* amorphous Hf54Ti35Y11 oxide: r²SCAN+rVV10 (remark: a learned potential made the glass) density 7.203 g/cm³, Young's modulus 131 GPa, mean coordination of the cations 6.28, mean bond length 2.087 Å, formation energy -3.60 eV/atom
* amorphous Co67B17P16: r²SCAN (remark: a learned potential made the glass) density 7.735 g/cm³, mean coordination 11.3, mean bond length 2.385 Å, formation energy -0.118 eV/atom
* non-crystalline Fe<sub>62</sub>B<sub>25</sub>Co<sub>13</sub>: r²SCAN (remark: a learned potential made the glass) density 7.413 g/cm³, mean coordination 12.1, mean bond length 2.437 Å, formation energy -0.0118 eV/atom
* Te<sub>59</sub>Ge<sub>29</sub>Se<sub>7</sub>Sb<sub>5</sub> glass: r²SCAN+rVV10 (remark: a learned potential made the glass) density 5.412 g/cm³, Young's modulus 22.4 GPa, mean coordination 2.65, mean bond length 2.676 Å, formation energy 0.0246 eV/atom
* non-crystalline Co<sub>71</sub>Ta<sub>18</sub>Si<sub>11</sub>: r²SCAN (remark: a learned potential made the glass) density 10.65 g/cm³, mean coordination 12.5, mean bond length 2.582 Å, formation energy -0.0589 eV/atom
* SiO<sub>2</sub>-Al<sub>2</sub>O<sub>3</sub>-ZrO<sub>2</sub> glass (molar ratio 71.2:22.7:6.1): r²SCAN+rVV10 (remark: a learned potential made the glass) density 2.667 g/cm³, Young's modulus 86.2 GPa, mean coordination of the cations 4.19, mean bond length 1.716 Å, formation energy -3.05 eV/atom
* SiO<sub>2</sub>-Al<sub>2</sub>O<sub>3</sub>-CaO glass (molar ratio 69.8:18.3:11.8): r²SCAN+rVV10 (remark: a learned potential made the glass) density 2.440 g/cm³, Young's modulus 70.3 GPa, mean coordination of the cations 4.24, mean bond length 1.780 Å, formation energy -3.07 eV/atom
* Al<sub>2</sub>O<sub>3</sub>-BaO-ZnO-SiO<sub>2</sub> glass (molar ratio 22:30.5:30.5:17.1): r²SCAN+rVV10 (remark: a learned potential made the glass) density 4.140 g/cm³, Young's modulus 70.6 GPa, mean coordination of the cations 4.84, mean bond length 2.173 Å, formation energy -2.85 eV/atom
* amorphous Zn38Sn33In29 oxide: r²SCAN+rVV10 (remark: a learned potential made the glass) density 6.442 g/cm³, Young's modulus 107 GPa, mean coordination of the cations 5.26, mean bond length 2.078 Å, formation energy -1.71 eV/atom
* Se<sub>73</sub>Te<sub>21</sub>Si<sub>6</sub> glass: r²SCAN+rVV10 (remark: a learned potential made the glass) density 4.432 g/cm³, Young's modulus 12.9 GPa, mean coordination 2.18, mean bond length 2.451 Å, formation energy 0.0140 eV/atom
* ZnO-Ga<sub>2</sub>O<sub>3</sub>-SnO<sub>2</sub> glass (molar ratio 60.5:23.5:16): r²SCAN+rVV10 (remark: a learned potential made the glass) density 5.602 g/cm³, Young's modulus 100 GPa, mean coordination of the cations 4.54, mean bond length 1.960 Å, formation energy -1.77 eV/atom
* SiO<sub>2</sub>-Al<sub>2</sub>O<sub>3</sub>-B<sub>2</sub>O<sub>3</sub>-MgO glass (molar ratio 46.1:18.4:13.2:22.4): r²SCAN+rVV10 (remark: a learned potential made the glass) density 2.535 g/cm³, Young's modulus 81.5 GPa, mean coordination of the cations 4.05, mean bond length 1.722 Å, formation energy -2.95 eV/atom
* In<sub>2</sub>O<sub>3</sub>-SnO<sub>2</sub>-Al<sub>2</sub>O<sub>3</sub> glass (molar ratio 56.8:30.5:12.7): r²SCAN+rVV10 (remark: a learned potential made the glass) density 6.371 g/cm³, Young's modulus 118 GPa, mean coordination of the cations 5.56, mean bond length 2.096 Å, formation energy -1.99 eV/atom
* GeO<sub>2</sub>/Ga<sub>2</sub>O<sub>3</sub>-doped In<sub>2</sub>O<sub>3</sub> glass (14.8 mol% GeO<sub>2</sub> and 9.3 mol% Ga<sub>2</sub>O<sub>3</sub>): r²SCAN+rVV10 (remark: a learned potential made the glass) density 6.578 g/cm³, Young's modulus 106 GPa, mean coordination of the cations 5.45, mean bond length 2.115 Å, formation energy -1.80 eV/atom
* Se<sub>51</sub>Te<sub>34</sub>As<sub>15</sub> glass: r²SCAN+rVV10 (remark: a learned potential made the glass) density 4.890 g/cm³, Young's modulus 15.8 GPa, mean coordination 2.24, mean bond length 2.547 Å, formation energy 0.0563 eV/atom
* Al<sub>0.63</sub>Si<sub>0.21</sub>Y<sub>0.11</sub>Hf<sub>0.05</sub>O<sub>0.99</sub>N<sub>0.43</sub> glass: r²SCAN+rVV10 (remark: a learned potential made the glass) density 3.662 g/cm³, Young's modulus 144 GPa, mean coordination of the cations 4.47, mean bond length 1.889 Å, formation energy -2.64 eV/atom
* amorphous Al79Hf21 oxynitride with 47% N: r²SCAN+rVV10 (remark: a learned potential made the glass) density 4.857 g/cm³, Young's modulus 173 GPa, mean coordination of the cations 4.47, mean bond length 1.920 Å, formation energy -2.36 eV/atom
* amorphous Co62P21Si9Ni8: r²SCAN (remark: a learned potential made the glass) density 7.649 g/cm³, mean coordination 11.6, mean bond length 2.462 Å, formation energy -0.219 eV/atom
* amorphous Al82Hf18 oxide: r²SCAN+rVV10 (remark: a learned potential made the glass) density 4.641 g/cm³, Young's modulus 166 GPa, mean coordination of the cations 4.96, mean bond length 1.882 Å, formation energy -3.33 eV/atom
* amorphous Sn58Si25In11Ga6 oxide: r²SCAN+rVV10 (remark: a learned potential made the glass) density 5.417 g/cm³, Young's modulus 102 GPa, mean coordination of the cations 5.30, mean bond length 1.990 Å, formation energy -2.02 eV/atom
* Te<sub>59</sub>As<sub>30</sub>Ge<sub>11</sub> glass: r²SCAN+rVV10 (remark: a learned potential made the glass) density 5.329 g/cm³, Young's modulus 19.0 GPa, mean coordination 2.57, mean bond length 2.639 Å, formation energy 0.0888 eV/atom
* TiO<sub>2</sub>-Ta<sub>2</sub>O<sub>5</sub>-Nb<sub>2</sub>O<sub>5</sub> glass (molar ratio 64.9:26.4:8.8): r²SCAN+rVV10 (remark: a learned potential made the glass) density 5.741 g/cm³, Young's modulus 106 GPa, mean coordination of the cations 5.70, mean bond length 1.958 Å, formation energy -3.11 eV/atom
* La<sub>2</sub>O<sub>3</sub>-Al<sub>2</sub>O<sub>3</sub>-SiO<sub>2</sub> glass (21.4 mol% SiO<sub>2</sub> and 10.7 mol% Al<sub>2</sub>O<sub>3</sub>, balance La<sub>2</sub>O<sub>3</sub>): r²SCAN+rVV10 (remark: a learned potential made the glass) density 5.687 g/cm³, Young's modulus 84.1 GPa, mean coordination of the cations 6.15, mean bond length 2.361 Å, formation energy -3.60 eV/atom
* amorphous Hf30Zr30Ta28Si12 oxide: r²SCAN+rVV10 (remark: a learned potential made the glass) density 6.910 g/cm³, Young's modulus 116 GPa, mean coordination of the cations 5.91, mean bond length 2.039 Å, formation energy -3.39 eV/atom